DFT results

crystal & symmetry & method & remark & result \\
\hline
orthorhombic ordered Sn$_{0.6}$Ge$_{0.4}$ & Imm2 & PET-OMat-S (machine-learned potential) & - & elastic Debye temperature 224.7 K \\
ZnWF6 & R-3 & PBEsol & without LO-TO splitting & highest zone-center phonon 606 cm-1 \\
CoRh2Pd & I-4m2 & rMS-RPBEl & doubtful: it includes the strain energy of another functional's geometry & formation energy 0.09 eV/atom \\
Hf2Cr3Mn & R-3m & MACE-MPA-0 (machine-learned potential) & - & volume 15.0 Å³/atom \\
rhombohedral SnCu$_{2}$Sr & R$\bar{3}$m & PBEsol & - & density of states within about 0.2 eV of the Fermi level 0.300 states/eV per atom; mean Fermi velocity 7.408 10⁵ m/s; shear modulus (Hill average) 28.08 GPa; Young's modulus (Hill average) 72.03 GPa; elastic constant C11 136.7 GPa; elastic constant C12 61.26 GPa \\
trigonal NaKPH & P3m1 & MACE-MPA-0 (machine-learned potential) & - & bulk modulus 20 GPa \\
cubic PtRb$_{2}$ & Fm$\bar{3}$m & LDA & - & elastic constant C44 4.11 GPa; Poisson's ratio (Hill average) 0.371; longitudinal speed of sound in a polycrystal 2.306 km/s; transverse speed of sound in a polycrystal 1.042 km/s; elastic Debye temperature 106.1 K \\
monoclinic PbLi$_{2}$GeSeS$_{3}$ & Cm & PET-OMat-S (machine-learned potential) & - & formation energy -0.80 eV/atom \\